{"compound": "La2PdAu3Ge4", "space_group": "P-4m2", "system": "Al substituting for Ge (site 2 of 3), 1 in 16", "method": "r2SCAN", "substitutional energy [eV]": -0.75}